First-principles data

Task: estimate the PBEsol result for Ti2NbMoSi4 (Pmmm).
Answer: DOS within ~0.2 eV of E_F 0.545 states/eV per atom

Q: What does PBEsol give for Nb7Mo (P4/mmm) (biaxially strained by +0.75% in the (110) plane)?
A: The DOS within ~0.2 eV of E_F is 1.254 states/eV per atom, the E_strain is 1.154 meV per atom and the mean in-plane normal stress in the tension-positive convention is 1.244 GPa.

Task: estimate the OFR2 result for Ga2GeN (P6_3/mmc).
Answer: DOS within ~0.2 eV of E_F 0.343 states/eV per atom

Q: What does r2SCAN+D3(BJ) give for TaPtTe4 (P2/m)?
A: The DOS within ~0.2 eV of E_F is 0.559 states/eV per atom.